Rb7Au5H2 (Immm); r2SCAN; interband ε2 (3 eV) 1.1; interband ε2 (5 eV) 3.3